First-principles data

compound & space group & case & method & result \\
\hline
Ba16WGe16Si15 & R3 & - & r²SCAN & energy of formation -0.43 eV per atom \\
Sb(TeO3)Cl & Pnma & - & HSE06 & calculated least direct gap 4.56 eV \\
Cu3SbTe4 & I-42m & (111) surface & r²SCAN & surface energy 0.30 J/m² \\
VNi4Pt4 & I4/mmm & - & r²SCAN & elongation of the equilibrium shape 1.13; flatness of the equilibrium shape 1; share of the equilibrium shape on its main form of face 44 %; mean surface energy of the equilibrium shape 2.055 J/m²; formation energy of a 5 nm particle -0.073 eV per atom; sphericity of the equilibrium shape 0.94 \\